DFT results

GaAgAu$_2$Sc$_4$ (R-3m), neutral Ag-site vacancy (VAg), 32-atom host supercell | rev-vdW-DF2 | density of states N(E) averaged over approximately E$_F$ ± 0.4 eV: 0.954 states/eV per atom
θ-Al2O3 (C2/m), (100) surface, 17.2 Å film | MACE-MPA-0 (machine-learned potential) | γ$_{surf}$: 0.63 J/m^2 [experiment: Al2O3 (phase not stated): mean surface energy = 0.905 J/m² (polycrystal)]
Zn$_3$S$_2$Te (P6$_3$mc), As at the Te position (AsTe), 1 out of 6 | HSE06 | computed E$_{LUMO}$ − E$_{HOMO}$: 0.000 eV
Ga$_6$Mn$_5$ (Immm), (001) slab, t$_{film}$ = 17.7 Å | HSE06 | WF: 4.28 eV
SnSi7C2Ge6 (Imm2), neutral Si-on-Ge antisite (site 1 of 3), 32-atom cell | HSE06 | density of states N(E) averaged over approximately E$_F$ ± 0.4 eV: 0.117 states/eV per atom
Zr$_2$Ba$_3$O$_6$ (I4/mmm), neutral Ba-site vacancy (VBa) (8-fold site), 33-atom host supercell | M11-L (remark: doubtful: the average over energy may be far from the value at the Fermi level itself, and can even change the other way) | density of states N(E) averaged over approximately E$_F$ ± 0.4 eV: 0.177 states/eV per atom
Mo$_3$WTaN$_5$ (P3m1), Cr at the W position (CrW), 1 out of 4 | PBEsol (remark: doubtful) | ΔE$_{sub}$: -0.80 eV
Cu$_2$ScMg (Fm-3m), (110) slab, t$_{film}$ = 6.7 Å | HSEsol | density of states N(E) averaged over approximately E$_F$ ± 0.2 eV: 0.559 states/eV per atom
Li12Ta3BiO16 (R3m) | PBEsol | electron effective mass: 1.76 m0
AuCo$_2$Zr$_2$ (P4/mbm), neutral Co-site vacancy (VCo), 30-atom simulation cell, with respect to the elemental phases | HSE06 (remark: doubtful: it includes the strain energy of another functional's geometry) | ΔE$_f$: -0.32 eV
InCo$_2$U$_2$ (P4/mbm), Zn at the In position (ZnIn), 16.7% Zn doping | HSE06 | density of states N(E) averaged over approximately E$_F$ ± 0.4 eV: 0.728 states/eV per atom
MnSnNi6 (Fm-3m) | OFR2 | E$_f$: -0.12 eV/atom
Co5Al4Ge (P4/mmm), Ni substituting for Co (site 2 of 3), 1 in 20 | r2SCAN (remark: doubtful: it includes the strain energy of another functional's geometry) | ΔE$_{sub}$: -0.28 eV
Mo$_3$V$_5$ (P4/mmm), (110) slab, t$_{film}$ = 10.7 Å | PBEsol | WF: 4.75 eV
AlZnAu$_2$Mg (P3m1), (11-20) slab, t$_{film}$ = 8.9 Å | PBEsol (remark: doubtful) | density of states N(E) averaged over approximately E$_F$ ± 0.2 eV: 0.286 states/eV per atom
magnesium boronitride (P4/mmm), Pb at the B position (PbB), 1 out of 8 | r2SCAN (remark: doubtful) | net spin magnetisation per cell: 0.333 μ_B | max. atomic spin moment m$_s$: 0.154 μ_B